formula & space group & functional & V/N [Å³/atom] \\
\hline
Ni7Ti3As4 & No. 12 & r²SCAN & 12.9 \\